{"compound": "tetragonal SnCd₂S₃", "space_group": "I4/mmm", "method": "PET-OMAD-S (machine-learned potential)", "formation energy from the elements [eV/atom]": -0.51}
{"compound": "cubic KCaHfNbO₆", "space_group": "F4̄3m", "method": "LDA", "formation energy from the elements [eV/atom]": -3.31}
{"compound": "hexagonal CoSi₂", "space_group": "P6/mmm", "method": "GGA-PBEsol", "formation energy from the elements [eV/atom]": 0.22, "observed": "CoSi2 (CaF2 type, Fm-3m): formation enthalpy = -23.6 kcal/mol (298 K)"}
{"compound": "monoclinic PdIrSi₂", "space_group": "P2₁/m", "method": "LDA", "formation energy from the elements [eV/atom]": -0.73}
{"compound": "orthorhombic Ag₃SBr", "space_group": "Fmm2", "method": "PET-OMAD-S (machine-learned potential)", "formation energy from the elements [eV/atom]": -0.15}
{"compound": "rhombohedral ordered YSc₀.₅Al₀.₅N₂", "space_group": "R3̄m", "method": "PET-OMat-S (machine-learned potential)", "formation energy from the elements [eV/atom]": -1.56}
{"compound": "monoclinic LiBiV₂O₇", "space_group": "C2", "method": "GGA-PBEsol", "formation energy from the elements [eV/atom]": -2.19}
{"compound": "rhombohedral Ta₂NbVC₃", "space_group": "R3m", "method": "GGA-PBEsol", "formation energy from the elements [eV/atom]": -0.62}
{"compound": "trigonal LaScO₃", "space_group": "P3m1", "method": "GGA-PBEsol", "formation energy from the elements [eV/atom]": -3.39}
{"compound": "cubic MnS₂", "space_group": "Pa3̄", "method": "LDA", "formation energy from the elements [eV/atom]": -0.74, "observed": "MnS2 (hauserite, Pa-3): formation enthalpy = -223.8 kJ/mol, or -0.7732 eV/atom (298.15 K)"}
{"compound": "tetragonal ordered In₀.₅Al₀.₅N", "space_group": "I4̄2d", "method": "PW91", "remark": "doubtful: it includes the strain energy of another functional's geometry", "formation energy from the elements [eV/atom]": -0.79}
{"compound": "HfZrTi2O8", "space_group": "P-4m2", "method": "SevenNet-l3i5 (machine-learned potential)", "formation energy from the elements [eV/atom]": -3.10}
{"compound": "hexagonal ordered InGa₀.₅Al₀.₅O₃", "space_group": "P6̄m2", "method": "r²SCAN", "formation energy from the elements [eV/atom]": -2.26}
{"compound": "WMoTe4", "space_group": "P-6m2", "method": "GGA-PBEsol", "remark": "doubtful: it includes the strain energy of another functional's geometry", "formation energy from the elements [eV/atom]": -0.11}
{"compound": "tetragonal Sc₄Te", "space_group": "P4̄2₁c", "method": "PET-OMat-S (machine-learned potential)", "formation energy from the elements [eV/atom]": -0.37}
{"compound": "ZrTiN2", "space_group": "P-6m2", "system": "started as P3m1", "method": "SCAN", "remark": "doubtful: it includes the strain energy of another functional's geometry", "formation energy from the elements [eV/atom]": -1.82}